Within LAK ΔSCF on r2SCAN geometries, an O atom (neighbours Ga at 1.83 Å (which has 4 O), In at 2.13 Å (5 O), In at 2.13 Å (5 O)) in amorphous InGaZnO4 of low density (5.53 g/cm³) (defect-free, quenched sample 4) (remark: not checked against measurements; a learned potential made the glass) is found to have a core-level O 1s binding-energy shift (relative to its element's mean in the defect-free film) of -0.35 eV.

An O atom (in CH3O3S; bonded to S; one of 2 alike) of the adsorbed product of the step OH* + MeSO3H → O3SMe* + H2O on a-SiO2 (4.1 OH/nm²) (adsorbate coverage of 0.69 per nm²) was studied in HSE06 ΔSCF on r2SCAN+rVV10 geometries (remark: not checked against measurements; one small patch, and a learned potential made the glass; the surface is metastable, as it has a lower form; the product may have lower forms), where its core-level O 1s binding-energy shift (relative to O bonded to S in gaseous MeSO3H) equals -0.18 eV.

Within HSE06 ΔSCF on r2SCAN geometries, an O atom (neighbours Zn at 2.00 Å (which has 5 O), In at 2.10 Å (4 O), In at 2.30 Å (5 O), In at 2.31 Å (5 O); 2.6 Å from the defect) at an O vacancy (charge 0; the missing O was bonded to 1 In, 1 Ga and 1 Zn; nearest metals Ga at 1.6 Å, Zn at 1.7 Å, In at 2.3 Å, In at 3.0 Å and Zn at 3.1 Å) in amorphous In-Ga-Zn oxide (In:Ga:Zn = 4:2:3) (remark: not checked against measurements; a learned potential made the glass) is found to have a core-level O 1s binding-energy shift (relative to its element's mean in the defect-free film) of 0.00 eV.

Within HSE06 ΔSCF on r2SCAN geometries, an O atom (neighbours Zn at 1.93 Å (which has 4 O), In at 2.07 Å (5 O), In at 2.16 Å (5 O); 2.56 Å from the defect) at interstitial H (charge -1; as H on metal; nearest metals In at 1.9 Å, Zn at 2.0 Å, In at 2.0 Å, Ga at 3.2 Å and In at 3.5 Å) in non-crystalline In–Ga–Zn oxide with [In]:[Ga]:[Zn] = 4:1:1 (remark: not checked against measurements; a learned potential made the glass; usually not the lowest form at this charge; without the cell's charged background, about 0.2 eV higher per unit of positive charge) is found to have a core-level O 1s binding-energy shift (relative to its element's mean in the defect-free film) of -0.85 eV.